DFT results

crystal & space group & system & lab value & functional & computed band gap [eV] \\
\hline
Ti2N2FBr & Pmm2 & - & - & GW (G0W0 from PBE) & 1.55 \\
α-quartz germanium oxide & - & - & band gap = 6.6 eV (hexagonal, quartz type) & PBE0@PBE & 6.07 \\
Sc2GaAlO6 & P-6m2 & -3.6% biaxial strain in the (11-20) plane, other dimensions held & - & PBE & 3.76 \\
Al12Sb3PAs8 & Cm, No. 8 & +1.5% biaxial strain in the (001) plane & - & PBE0@PBE & 2.58 \\
ordered Ge0.125Si0.875 & R3, No. 146 & -1% biaxial strain in the (0001) plane & - & r²SCAN & 0.00 \\
PbZrO3 & P4mm & - & - & GLLB-SC & 4.20 \\
MgAg2 & P63/mmc & - & - & PBEsol & 0.00 \\
Mg2CaHgS4 & R3m, No. 160 & - & - & PBEsol & 1.18 \\
CdSnP2 & P3m1 & +1.5% uniaxial strain along [11-20] & unstrained CdSnP2 (chalcopyrite, I-42d): band gap = 1.17 eV (298 K, direct) & PBE+D3(BJ) & 0.00 \\
Na3SeS2 & P4/mmm, No. 123 & - & - & LDA & 0.00 \\
rock-salt magnesium selenide & - & +2.4% biaxial strain in the (111) plane, other dimensions held & unstrained MgSe (zinc blende, F-43m): band gap = 4.05 eV (300 K) & HSE06@PBE & 2.47 \\
ordered Al0.5In0.5CuO2 & P-3m1, No. 164 & -1.6% biaxial strain in the (0001) plane & - & PBE+D3 & 0.71 \\